Simulation summary

Within r2SCAN+SOC, ZrAuZn4 [P6/mmm] (-0.8% biaxial strain in the (11-20) plane) is found to have an electronic density of states near the Fermi level (within about 0.2 eV) of 0.378 states/eV per atom. Within r2SCAN+D3(BJ), Ta$_{2}$PtS$_{4}$Se$_{2}$ [C2/m] is found to have a mass per unit volume of 7.694 g/cm³, an average nearest-neighbor distance of 2.423 Å, a unit-cell parameter a of 12.19 Å, a lattice constant b of 3.305 Å, a cell length c of 9.964 Å and a lattice angle β of the conventional cell of 114.9 degrees. Within HSE, AuPdPtHf [I-4m2] is found to have an elastic-constant Debye temperature T$_{D}$ of 292.6 K. Ti$_{3}$S$_{2}$Se$_{4}$ [P3m1] (+1% biaxial strain in the (0001) plane, other dimensions held) was studied in r2SCAN+D3(BJ), where its electronic density of states near the Fermi level (within about 0.2 eV) equals 0.187 states/eV per atom, its strain-induced change in total energy equals 1.871 meV atom⁻¹ and its avg. in-plane stress (+ = tension) equals 1.488 GPa.